Formula; Space group; Case; Functional; Result
As2 Li2 Si1(010) surface; #43; -; r2SCAN meta-GGA; valence band maximum below the vacuum level 4.90 eV
CuGaGe2Te6; C222; -; HSE06 hybrid DFT; computed band gap Eg 0.51 eV
Fe1 Gd1 O3; #185; -; derived from displacements and Berry phases for the dielectric response (r2SCAN+U); average polar-mode frequency ⟨ω⟩ 282 1/cm
KSnSb; P63mc; temperature: 600, carriers: electrons, doping: 19; r2SCAN meta-GGA; "AMSET n-type PF_best/PF_worst at 600 K and the optimal doping for the best axis 2.3; maximum n-type thermoelectric figure of merit at 600 K for an assumed κL 1.29; CBM deformation potential E_def 2.5 eV; ε∞ (AMSET input) 9.9; static dielectric constant used in AMSET 12.2; effective polar phonon energy 16 meV"
TcIrSi3; Pbcn; -; r2SCAN meta-GGA; "G 130 GPa; Young's modulus E 327 GPa"
HfSnO4; P21/c; -; r2SCAN meta-GGA; "G 84 GPa; Young's modulus E 219 GPa"
Ge2 I2 Te1; #166; -; r2SCAN meta-GGA; "G 10 GPa; Young's modulus E 26 GPa"
Al1 O6 P1 Sn1; #149; -; HSEsol; formation energy from the elements -2.33 eV atom⁻¹
Cs1 Cu1 Sc1 Te3; #63; -; optB86b-vdW; formation energy from the elements -0.90 eV atom⁻¹
F1 La1 Sn1; #129; -; r2SCAN meta-GGA; "mass density 6.08 g/cm3; decomposition energy (negative if stable) 290 meV per atom; atomization energy per atom 4.85 eV atom⁻¹; N(EF) 0.60 per eV per atom"
Ag1 Al4 K3 O8; #14; -; r2SCAN+rVV10; average volume per atom 13.6 Å^3/atom
Mg7Ti9N16; P-42m; -; r2SCAN meta-GGA; net magnetic moment μ 0.00 μB/atom
Ce2 O2 Se1; #164; -; HSE06 hybrid DFT; computed direct band gap 2.70 eV
Ga2Si3Se2; P-3m1; (0001) surface; r2SCAN+rVV10; surface energy 0.13 J/m^2
Al1 F12 Mn2 Na5; #14; -; r2SCAN+U; net magnetic moment μ 0.00 μB/atom
B1 O4 V1; #141; -; r2SCAN meta-GGA; compression modulus 280 GPa